rVV10 predicts that ScAsS₃ [P2₁/m] has a formation energy of -1.15 eV per atom. PBEsol gives a Ni-on-Fe substitution in V₃Fe [Pm3̄n] (1 of 8 replaced) a substitutional energy of -0.02 eV. LDA predicts that Sc₂Rh₄Zn₂B [I4/mmm] has a cell volume per atom of 13.5 Å^3/atom. r2SCAN+D3(BJ) gives a two-dimensional structure of PbZnTe₂ [P3m1] (1L) (remark: doubtful) an E_vac − E_VBM of 5.80 eV. r2SCAN+rVV10 gives the (010) surface of Na2CN2 [C2/m] (4.9 Å film) (remark: doubtful: it includes the strain energy of another functional's geometry) a γ_surf of 0.44 J m⁻². HLE16 predicts that W substituting for Si in ilmenite-type ZnSiO3 [R-3] (1 in 8) has a total magnetic moment per cell of 1.999 μB and a highest spin magnetic moment among all atomic sites of 1.822 μB. SCAN0 gives SnGe₂Si₅ [I4̄2m] a calculated largest energy gap near the Fermi level of 1.797 eV and a calculated energy of the lowest unoccupied state relative to the highest occupied state of 1.797 eV. N12 gives SrAg₂Te₂ [P3̄m1] an effective mass of electrons of 0.09 m0.